Be4YKN4 [P4/mcc] by HSE → computed smallest direct gap 3.41 eV
CrSCl [Pmmn] by GGA-PBE → magnetic moment per atom 1.00 μB/atom